r2SCAN meta-GGA predicts that orthorhombic Na4CaCl6 (space group Cmcm) has a ΔH_f of -2.3 eV/atom.
r2SCAN meta-GGA gives hexagonal HfZrSi (space group P-62m) a ΔH_f of -0.8 eV/atom.
r2SCAN meta-GGA gives hexagonal YPd2In (space group P6_3/mmc) a ΔH_f of -0.9 eV/atom.
r2SCAN+U predicts that orthorhombic GaVO3 (space group Pnma) has a ΔH_f of -2.2 eV/atom.
r2SCAN+U predicts that orthorhombic Sr2VMoO6 (space group Cmmm) has a ΔH_f of -2.8 eV/atom.
r2SCAN+U+rVV10 gives monoclinic NaFeCl5 (space group C2/c) a ΔH_f of -1.1 eV/atom.
r2SCAN meta-GGA gives tetragonal Sr2Rh3PtSb4 (space group P-4m2) a ΔH_f of -0.8 eV/atom.
r2SCAN meta-GGA predicts that Ca3ZrZn4 (space group P4/mmm) has a ΔH_f of -0.2 eV/atom.